Simulation summary

At the HSE06 level, a Ge dangling bond (backed by three Ge) near the interface of GeO2 on Ge(001) (0.9 Å into the Ge from interface 1, total charge 0, reaction: Ge-H + NH3 → Ge-NH2 + H2) (remark: one path at one site in one model; a route with other bond changes is lower; an end point may not be fully relaxed; not checked against measurements) shows an energy of the transition state relative to the neutral passivated site alone and NH3 in the gas of 2.58 eV.